Simulation summary

Within DFT-LDA, the Cl$_\text{B}$ defect in Ta$_{3}$B$_{2}$ (tantalum boride) in P4/mbm, tetragonal (1 in 12) (remark: doubtful: it includes the strain energy of another functional's geometry) is found to have a substitution energy E$_{sub}$ of 3.35 eV. Within AM05, the Pt$_\text{Pd}$ defect in Y$_{2}$PdAs$_{2}$ (yttrium palladium arsenide) in P6$_{3}$mc, hexagonal (1 in 8) (remark: doubtful: it includes the strain energy of another functional's geometry) is found to have a substitution energy E$_{sub}$ of -0.10 eV. Within r2SCAN+SOC, the Hf$_\text{Ga}$ defect (4-fold site) in Ca$_{2}$Ga$_{2}$O$_{5}$ (calcium gallium oxide) in Ima2, orthorhombic (1 in 8) (remark: doubtful: it includes the strain energy of another functional's geometry) is found to have a substitution energy E$_{sub}$ of -1.27 eV. The Sn$_\text{In}$ defect in Ga$_{5}$InBAs$_{7}$ in R3m, rhombohedral (1 in 4) was studied in DFT (PBEsol), where its substitution energy E$_{sub}$ equals 0.43 eV. The Pd$_\text{Pt}$ defect (next to 3 Ca, 3 In, 1 La and 4 Pt) in Ca-La-Pt-In compound CaLaPt$_{4}$In$_{2}$ in P$\bar{6}$m2, hexagonal (1 in 16) was studied in MACE-MPA-0 (machine-learned potential), where its substitution energy E$_{sub}$ equals 0.06 eV. The In$_\text{Pd}$ defect (next to 4 Al and 8 Pd) in Ta-Pd-Al compound TaPd$_{6}$Al in P4/mmm, tetragonal (1 in 24) was studied in DFT (r2SCAN), where its substitution energy E$_{sub}$ equals 0.90 eV. Within DFT (PBEsol), the Sn$_\text{Ga}$ defect (4-fold site) in Ca$_{2}$AgGa$_{3}$Ge$_{4}$ (calcium silver gallium germanide) in C222, orthorhombic (1 in 9) is found to have a substitution energy E$_{sub}$ of 0.34 eV. Fe substituting for Pt in NbPtSi in Pnma (1 in 8) was studied in TM (remark: doubtful: it includes the strain energy of another functional's geometry), where its substitution energy E$_{sub}$ equals 0.35 eV.